First-principles data

crystal & case & method & remark & result \\
\hline
bare (100)-oriented copper surface & ordered monolayer of the thiol C12H26S (R-SH → RS* + ½ H2, R = dodecyl), areal density 4.51 nm⁻², 2-molecule supercell & r²SCAN+rVV10 on rev-vdW-DF2 geometries & this kind of calculation missed its lab check; without the metal adatoms that real thiolates bind; such changes were mostly too negative & change in work function after coating (Δφ) -1.96 eV \\
pristine α-Al₂O₃(0001) & ordered monolayer of the carboxylic acid C7H6O2 (R-COOH → RCOO* + H*, R = phenyl, H* on a surface anion), areal density 3.41 nm⁻², 2-molecule supercell & BEEF-vdW on rev-vdW-DF2 geometries & this kind of calculation missed its lab check; such changes were mostly too negative & coating-induced vacuum level shift without band bending -1.20 eV \\
adsorbate-free TiN(100) & ordered monolayer of the thiol C10H5F17S (R-SH → RS* + ½ H2, R = 1H,1H,2H,2H-perfluorodecyl), areal density 3.2 nm⁻², 2-molecule supercell & rev-vdW-DF2 & this kind of calculation missed its lab check; such changes were mostly too negative & change in work function after coating (Δφ) 1.54 eV \\
bare (110)-oriented tungsten surface & ordered monolayer of the carboxylic acid C13H10O2 (R-COOH → RCOO* + ½ H2, R = biphenyl-4-yl), areal density 4.72 nm⁻², 2-molecule supercell & r²SCAN+rVV10 on rev-vdW-DF2 geometries & this kind of calculation missed its lab check; such changes were mostly too negative & change in work function after coating (Δφ) -2.33 eV \\